Simulation summary

* Na2Fe(PO4)F [Pbcn]: HSE06 sizes of the largest moments within atomic spheres (Fe) 3.45 μB